Formula & Space group & System & Theory & Density of states within about 0.4 eV of the Fermi level [states/eV per atom] \\
\hline
NaIn2 & P6/mmm & - & DFT-PBE & 0.405 \\
orthorhombic PtSi & Pnma & Sb substituting for Si, 25% Sb & revTPSS & 0.301 \\
Ge5C & P3m1 & - & DFT-PBEsol & 0.132 \\
AlGa3As4 & Pm-3m & Hg dopant on an Al site, 1 out of 4 & DFT (LDA) & 0.502 \\
TiNiSi2 & P4/mmm & Pd dopant on a Ni site, 25% Pd doping & DFT-PBE & 0.484 \\
W3VS8 & Pmm2 & - & DFT (LDA) & 0.236 \\
Ti2NbTa2C5 & R3m & B dopant on a C site (next to 3 Nb and 3 Ta), 20% B doping & DFT-PBEsol & 0.304 \\
Ta3Nb5N8 & Pm & - & WC & 0.199 \\